crystal  symmetry  case  theory  remark  result
an extra K atom in amorphous Mo2C  -  relaxed from the largest voids, mean over sites  DFT (r2SCAN)  a learned potential made the glass  Bader partial charge of potassium at the transition state of the lowest-activation-energy hop 0.49 e; V_Bader(K) at the lowest-barrier saddle point 13.3 Å3; magnetic moment of K at the saddle point of the lowest-barrier hop 0 μ_B; K nearest-neighbor distance in the transition state of the easiest hop 2.40 Å
diamond-cubic Ge  Fd-3m, no. 227  Zn interstitial, at the measured lattice, charge +1, spin 1/2, about Td symmetry, nucleus: Ge with 4 Ge at 2.45 to 2.51 Å and 1 Zn at 2.87 Å, 2.87 Å from the atom with the most spin, mean of 6 alike  r2SCAN on HSE06 geometries  probably depends on the cell's size; the isotropic part lacks core polarization  isotropic ⁷³Ge hyperfine constant -12.2 MHz; anisotropic ⁷³Ge hyperfine coupling constant b (A∥ = a + 2b) -0.11 MHz
rock-salt MgO  -  Mg-site Sc adjacent to O-site F, ground-state structure at each charge state q  hybrid DFT (HSE06)  the pair may not be bound; not checked against measurements  ΔE_form at ε_vol = -1.5% (hydrostatic), q = +2, EF at VBM 132 meV; ΔE_form at ε_vol = +1.5% (hydrostatic), q = +2, EF at VBM -128 meV; ΔEf at -2% biaxial strain in the (001) plane, lowest-energy defect orientation, q = +2, EF = E_VBM 346 meV; ΔEf at +2% biaxial strain in the (001) plane, lowest-energy defect orientation, q = +2, EF = E_VBM -176 meV; strain-induced shift in formation energy for the lowest-energy defect orientation, uniaxial stress along [110], -1% strain, q = +2, EF = E_VBM 121 meV; strain-induced shift in formation energy for the lowest-energy defect orientation, uniaxial stress along [110], +1% strain, q = +2, EF = E_VBM 34 meV
HfZrO4  Pc, no. 7  O-site vacancy adjacent to Zr-site La, polar orthorhombic phase, Hf and Zr in alternate (001) planes, charge +1, on the O site with 2 Zr at 2.04 to 2.16 Å and 1 Hf at 2.13 Å, atom: O with 2 Hf at 2.10 to 2.22 Å, 1 Zr at 2.17 Å and 1 La at 2.45 Å, 2.4 Å from the defect  r2SCAN ΔSCF  such values missed their lab check  O 1s binding energy shift with respect to the corresponding site in the pristine bulk -0.27 eV; O 1s BE shift referenced to the mean over O sites in the pristine host -0.05 eV; initial-state contribution to the O 1s core-level shift relative to the same site in the perfect crystal -0.24 eV; final-state contribution to the O 1s core-level shift relative to the same site in the perfect crystal -0.03 eV